Computed values

cubic Y2O3 (Ia-3), vacancy of Y next to interstitial H, charge -1, spin 1/2, on the Y site with 6 O at a mean 2.28 Å, about C1 symmetry, nucleus: O with 3 Y at 2.19 to 2.21 Å and 1 H at 2.34 Å, 3.16 Å from the atom with the most spin
functional: PBEsol on HSE06 geometries
remark: this charge is never the stable one
isotropic hyperfine parameter a for ¹⁷O: -4.33 MHz
anisotropic ¹⁷O hyperfine coupling constant b (A∥ = a + 2b): -9.84 MHz
oxygen-17 quadrupole coupling constant (QCC): -1.21 MHz
Voronoi atomic spin population ρ: 0.066 electrons

a-SiO$_{2}$ functionalized with OH at 4.1 groups/nm², surface O atom (bonded to Si, and to Zr of the adsorbate; 0.5 Å below the adsorbate-free surface's top heavy atom; one of 3 alike) beside the adsorbed product of the step O-H* + (O)2Zr(C5H5)(NMe2)* → (O)3Zr(C5H5)* + HNMe2 (earlier: ZrCp(NMe2)3 binds at O-H and loses NMe2 as HNMe2, then the grafted group loses NMe2 as HNMe2 to another O-H), 0.69 nm⁻² coverage
functional: r2SCAN on r2SCAN+rVV10 geometries
remark: one small patch, and a learned potential made the glass; the surface is metastable, as it has a lower form; the product may have lower forms
atoms-in-molecules (AIM) charge on O in the ground state: -1.46 e
Q$_{Bader}$ of O (final state, incl. core-hole charge): -0.84 e
CLS_max − CLS_min for O 1s over like atoms (initial state): 0.29 eV

4H-silicon carbide, Ta interstitial defect, 4H polytype, charge +2, spin 1/2, about Cs symmetry, nucleus: C with 3 Si at 1.84 to 1.93 Å and 1 Ta at 2.03 Å, 2.03 Å from the atom with the most spin
functional: HSE
carbon-13 contact hyperfine coupling: -6.54 MHz
axial component b of the carbon-13 hyperfine tensor (A∥ = a + 2b): 9.39 MHz
Voronoi atomic spin population ρ: 0.085 electrons
p-orbital spin population in the atom's PAW sphere: 0.032 electrons

diamond (carbon), Ag interstitial defect
functional: G₀W₀@r2SCAN + r2SCAN relaxation energies
remark: a lower state may be missing; not converged with the cell's size; less sure for a partly filled d or f shell; the host's gap may be too narrow; not checked against measurements
acceptor level (−/0) above E$_{v}$: 3.24 eV

β-Si$_{3}$N$_{4}$(0001) with a mixed termination of 6.0 NH$_{2}$ nm⁻² and 6.0 NH nm⁻², etch step (*N)SiF3 + PF3(g) → *N(PF2) + SiF4(g) (PF3 breaking the last Si-N back bond; once the site has reacted with 2 HF), 1.50 nm² supercell
functional: r2SCAN+rVV10
change in outward dipole moment per cell after the reaction step and removal of any gaseous product, relative to the surface before the step: 0.08 e Å

carbon-doped oxide (SiCOH) with one CH3 for every three Si (amorphous Si$_{30}$C$_{10}$O$_{55}$H$_{30}$ model), reaction Si-O + HBr → Si-Br + H-O of one molecule with one Si-O bond, representative scissile bond of 1.61 Å, attacked Si center 4-fold coordinated by O, departing O 2-fold by Si with a bond angle of 138°
functional: r2SCAN+rVV10
remark: this method missed its lab check on reaction energies; the glass is a bond-switching model
energy of reaction from the separated gas molecule and glass, negative when energetically favored: 1.27 eV

Ge(100)-(2×1), with one H on each dimer atom, after adsorbing 2.3 HCl per nm², 1.28 nm² cell
functional: r2SCAN+rVV10
remark: a rebuilt layer, which a real surface needn't reach; this method missed its lab check on level shifts
modification-induced vacuum level shift, measured against the potential deep inside the slab: 0.63 eV

three-coordinated Si defect (2 × Si, 1 × O neighbors) near the interface of Si(001) with HfO$_{2}$, 0.4 Å into the Si from interface 1, the upper (001) face of Si against HfO2, total charge 0, reaction: Si• + HCl → Si-Cl + H
functional: RPBE
remark: one path at one site in one model; the released atom ends up bonded, not free; the start was held apart, and is no minimum; the path dips below its end; the products have a lower arrangement; not checked against measurements
total-energy change from initial to final state: -0.67 eV

tungsten trioxide (WO$_{3}$) (P2$_{1}$/c), Pt interstitial defect
functional: DD-RSH-CAM
remark: this charge state isn't settled
distance between Pt and its nearest neighbor O in the +6 charge state: 1.92 Å
distance between Pt and its nearest neighbor O in the +5 charge state: 1.94 Å
distance between Pt and its nearest neighbor O in the +4 charge state: 1.94 Å
distance between Pt and its nearest neighbor O in the +2 charge state: 1.97 Å

gas-phase dissociation ScH(OiPr)2⁺ (rearranged) → ScH(OiPr) + OiPr⁺ (rearranged)
functional: ωB97M-V//ωB97X-D3(BJ)
remark: not checked against measurements
0 K dissociation energy: 3.34 eV

InGaZnO$_{4}$ (amorphous, surface OH: 6.9 nm⁻²), band of the O-C stretch of CH bonded to two C and O (mixed with the C-C stretch of CH3 bonded to C; one mode per cell) at the reacting site before the step O-AlMe(OiPr)* + H2O → O-Al(OH)(OiPr)* + CH4 (earlier: AlMe2(OiPr) monomer binds at O-H and loses Me as CH4), 1.2 nm² supercell
functional: r2SCAN+rVV10
remark: not checked against measurements; one small patch, and a learned potential made the glass
out-of-plane IR intensity per cell: 19 km/mol

an NbOI2-type monolayer of NbOF2, relaxed from a polar start
functional: PBEsol with spin-orbit coupling
remark: not checked against measurements; another form is lower than the polar one
valence band maximum relative to the vacuum above (at X): -6.047 eV
Y-point conduction-band minimum (CBM) measured from the upper-surface vacuum level: -5.811 eV

polar orthorhombic (Pca21) Hf0.75Zr0.25O2 with Gd on 12.5% of the cation sites and compensating vacancies on 3.12% of the O sites, stress-free, one quasi-random Hf21Zr7Gd4O62 cell, uniform polarization reversal with oxygen crossing the cation planes, through Pbcm
functional: r²SCAN
remark: the same calculation in r2SCAN+rVV10 missed its lab check; real films switch at far lower fields
homogeneous-switching coercive field from the path's steepest slope, forward: 22.1 MV/cm
homogeneous-switching coercive field from the path's steepest slope, backward: 32.1 MV/cm

a free-standing (111) film of 6 cation layers cut from polar orthorhombic (Pca21) Hf0.5Zr0.5O2, polar axis c, Hf and Zr in alternate planes, 1×2 cell, with 2 × (OH⁻ added on the positive face and H⁺ added on the negative face), doped with 2 Y for Hf and 1 O vacancy per 91 Å² cell, dopants in the middle layers
functional: r2SCAN+rVV10
remark: not checked against measurements
average bond-vector change from doping in cation layer 1, counting from the positively polarized face: 0.02 Å
average bond-vector change from doping in cation layer 2, counting from the positively polarized face: 0.04 Å
average bond-vector change from doping in cation layer 3, counting from the positively polarized face: 0.16 Å
average bond-vector change from doping in cation layer 4, counting from the positively polarized face: 0.19 Å
average bond-vector change from doping in cation layer 5, counting from the positively polarized face: 0.05 Å
average bond-vector change from doping in cation layer 6, counting from the positively polarized face: 0.02 Å

fluorine-assisted abstraction N$_{2}$H$_{4}$* + F* → NH$_{2}$NH* + HF* on Ir(211) precovered with 12.8 F per nm², 1.09 nm² surface supercell
functional: harmonic transition-state theory on rev-vdW-DF2
remark: this method missed its lab check on clean surfaces' barriers; the layer rearranges into a higher form than its reference, and a lower one may exist; an adsorbed state may be short-lived
common logarithm of the rate constant of the back reaction in s⁻¹ per site, at 300 °C and unit coverages: 6.0

GaAs (F-43m), Mn on Ga's site at the Ga core of the Lomer edge dislocation, Burgers vector 1/2⟨110⟩, line along ⟨110⟩, glide plane (001), core structure: 5/7 ring, one defect per 16.0 Å of line
functional: r²SCAN
remark: not checked against measurements; the crystal between the cell's cores is strongly sheared
ε(0/-1) − E$_{VBM}$ in the bulk: 0.11 eV

Zn/Ni(100), single adatom at a close-packed step
functional: transition-state theory on r2SCAN+rVV10 with RPBE's prefactor
remark: this method missed its lab check on barriers
k$_{terrace}$ per path for hopping (T = 25 °C): 13000 s⁻¹
k$_{terrace}$ per path for hopping (T = 100 °C): 660000 s⁻¹
k$_{terrace}$ per path for hopping (T = 250 °C): 5.6e+07 s⁻¹
k$_{terrace}$ per path for hopping (T = 400 °C): 6.6e+08 s⁻¹

an extra Ti atom in amorphous AlN, Fermi level at mid-gap
functional: PBEsol on r2SCAN geometries
remark: not checked against measurements; a learned potential made the glass
q of the most stable charge state: 2 e

a-Al$_{2}$O$_{3}$ functionalized with OH at 7.2 groups/nm², surface O atom (bonded to H and Al, and to Zn of the adsorbate; 0.5 Å below the adsorbate-free surface's top heavy atom) beside the adsorbed product of the step O-H* + ZnEt2 → O-ZnEt* + C2H6, 0.90 nm⁻² coverage
functional: r2SCAN on r2SCAN+rVV10 geometries
remark: one small patch, and a learned potential made the glass; the surface is metastable, as it has a lower form; the product may have lower forms
atoms-in-molecules (AIM) charge on O in the ground state: -1.41 e
Q$_{Bader}$ of O (final state, incl. core-hole charge): -0.83 e

amorphous In-Ga-Zn oxide (In:Ga:Zn = 1:2:1), O atom (bonded to 1 In, 1 Ga and 2 Zn at 1.82 to 2.17 Å), defect-free, quenched sample 6
functional: r²SCAN
remark: such values missed their lab check; a learned potential made the glass
C_Q(¹⁷O): 2.41 MHz
EFG asymmetry parameter η: 0.83

near-interface Si dangling bond backed by three C, Al$_{2}$O$_{3}$ on 4H-SiC(0001), 0.9 Å into the 4H-SiC from interface 1, the Si face, (0001), of 4H-SiC against Al2O3, total charge 0, reaction: Si-H + H′2 → Si-H′ + HH′
functional: HSE
remark: one path at one site in one model; this method missed its lab check
energy barrier from the initial state to the transition state: 1.87 eV
reverse energy barrier: 1.87 eV
total-energy change from initial to final state: 0.00 eV

the reaction SiHCl* → SiH* + Cl* on Si/Ti-terminated C54-TiSi2(131) (axes a < b < c)
functional: harmonic transition-state theory on optB88-vdW//rev-vdW-DF2
remark: the same calculation in rev-vdW-DF2 missed its lab check on barriers; the saddle has no imaginary mode on a rigid slab
base-10 logarithm of the forward reaction rate constant in s⁻¹ at 200 °C: 12.4
base-10 logarithm of the forward reaction rate constant in s⁻¹ at 300 °C: 12.4
base-10 logarithm of the forward reaction rate constant in s⁻¹ at 400 °C: 12.4
common logarithm of the rate constant of the back reaction in s⁻¹ per site, at 300 °C and unit coverages: 6.0

fluorinated anatase TiO2(101), with 5.2 terminal F and 5.2 bridging F per nm², after replacing 0.9 O per nm² by 2 F each, 1.16 nm² cell
functional: r2SCAN+rVV10
remark: a rebuilt layer, which a real surface needn't reach
energy of the highest occupied electronic state in the slab's upper half, with the vacuum level at zero: -9.35 eV
lowest unoccupied state in the upper half of the slab, referenced to the vacuum level: -6.51 eV

the reaction CH2C(CH)NH2* → CH2C(CH)NH* + H* on Al/Cu-terminated θ-CuAl2(101)
functional: rev-vdW-DF2
remark: this method missed its lab check; the surface itself rearranges
activation energy from the adsorbed reactant: 1.28 eV

a P vacancy near the interface of Al2O3 on In-terminated InP(001), 8.0 Å into the InP from interface 1, the upper cation-terminated (001) face of InP against Al2O3, at a site bonded to 4 In, Fermi level at the VBM of InP, against black P
functional: HISS
remark: one site in one model; not checked against measurements
defect formation energy E$_{f}$ for q = +1: 2.11 eV
defect formation energy E$_{f}$ for q = 0: 3.48 eV
defect formation energy E$_{f}$ for q = -1: 4.74 eV

Ru(0001), with a full layer of H in fcc hollows, surface Ru atom (bonded to 2 H and 9 Ru, and to C of the adsorbate; 0.1 Å above the adsorbate-free surface's top heavy atom) beside intact adsorbed CF2, coverage 0.99 per nm²
functional: PBEsol ΔSCF on r2SCAN+rVV10 geometries
remark: its lab check passed, but had no case like this; at best metastable, as a reacted form is lower; a bond of the surface opens
Ru 3d5/2 core-level binding energy relative to E$_{F}$ (calibrated against one experimental peak): 279.85 eV
Ru 3d5/2 core-level shift with respect to the substrate line: -0.15 eV

hafnium oxide (HfO$_{2}$) (Pca2$_{1}$), N–F defect pair (N$_\text{O}$–F$_\text{O}$), charge -1, spin 1/2, on the O site with 3 Hf at a mean 2.10 Å and the O site with 4 Hf at a mean 2.18 Å, about C1 symmetry, nucleus: O with 4 Hf at 2.11 to 2.21 Å, 2.14 Å from the atom with the most spin
functional: HSE
remark: this charge is never the stable one; the electron may be partly the host's own
¹⁷O A-tensor eigenvalue of smallest magnitude: -1.95 MHz
intermediate-magnitude principal value of the ¹⁷O hyperfine tensor: -2.82 MHz
oxygen-17 hyperfine interaction tensor eigenvalue farthest from zero: -24.4 MHz
core-polarization contribution to the ¹⁷O isotropic hyperfine coupling constant: 4.60 MHz

amorphous Ga-Zn-O with Ga:Zn = 1:2, O atom (bonded to 1 Ga and 2 Zn; 2.66 Å from the defect) at interstitial H (charge -1; as H on metal; nearest metals Ga at 1.6 Å, Zn at 1.7 Å, Zn at 2.8 Å, Ga at 3.1 Å and Zn at 3.4 Å)
functional: HSE06 on r2SCAN geometries
remark: such values missed their lab check; a learned potential made the glass; usually not the lowest form at this charge; includes a lasting rearrangement of the glass
C_Q(¹⁷O): 5.09 MHz

polar Pca2_1 HfO$_{2}$(001) slab between two RuAl(110) electrodes held at the same potential, 8 cation planes thick, CsCl-type RuAl strained to fit the film, abrupt single-domain model, polarization counted from cubic fluorite, polarized from bottom to top, with one O moved from the film's outermost layer into the electrode at the bottom interface, one per 79 Å², neutral cell, planes counted from the interface that the polarization points away from
functional: r2SCAN+rVV10
remark: not checked against measurements
plane-resolved DOS at E = E$_{F}$ in cation plane no. 1: 0.065 per eV per cation
plane-resolved DOS at E = E$_{F}$ in cation plane no. 2: 0.0029 per eV per cation
plane-resolved DOS at E = E$_{F}$ in cation plane no. 3: 0.00021 per eV per cation
plane-resolved DOS at E = E$_{F}$ in cation plane no. 4: 1.7e-05 per eV per cation
plane-resolved DOS at E = E$_{F}$ in cation plane no. 5: 4.8e-05 per eV per cation
plane-resolved DOS at E = E$_{F}$ in cation plane no. 6: 0.00057 per eV per cation

gaseous SiF3(StBu), name: (tert-butanethiolato)trifluorosilane
functional: binary-encounter-Bethe (BEB) theory on G0W0 levels//ωB97X-D3(BJ)
remark: not checked against measurements
electron-impact TICS at 12 eV: 0.355 Å²
electron-impact TICS at 15 eV: 1.75 Å²
electron-impact TICS at 20 eV: 5.65 Å²
electron-impact TICS at 30 eV: 12.3 Å²
electron-impact TICS at 50 eV: 18.2 Å²
electron-impact TICS at 70 eV: 19.8 Å²

rutile tin dioxide, In–F defect pair (In$_\text{Sn}$–F$_\text{O}$), charge +1, spin 1/2, about Cs symmetry, nucleus: Sn with 6 O at 2.01 to 2.18 Å, 2.18 Å from the atom with the most spin
functional: PBEsol on HSE06 geometries
remark: the isotropic part lacks core polarization
¹¹⁹Sn isotropic hyperfine parameter: 130 MHz
anisotropic ¹¹⁹Sn hyperfine coupling constant b (A∥ = a + 2b): 3.33 MHz

Si$_{0.5}$Ge$_{0.5}$(100)-(2×1) slab whose dimer atoms each carry one H, Cl atom (in AlCl2; bonded to Al; one of 2 alike) of the adsorbed product of the step Si-H* + AlCl3 → Si-AlCl2* + HCl, 0.82 nm⁻² coverage
functional: r2SCAN+rVV10
remark: one random arrangement of the alloy; the product may have lower forms
internuclear distance of the chlorine-aluminum bond: 2.09 Å
vertical distance above the highest heavy atom of the adsorbate-free surface: 3.5 Å